Calculated properties

Compound	System	Method	Remark	¹¹⁵In quadrupolar coupling constant C_Q [MHz]	Asymmetry parameter of the nuclear quadrupole interaction
amorphous In-Zn mixed oxide with a molar In-to-Zn ratio of 5:1	In atom (bonded to 5 O at 2.08 to 2.22 Å), defect-free, quenched sample 4	r2SCAN	such values missed their lab check, which had only other elements; a learned potential made the glass	231	0.28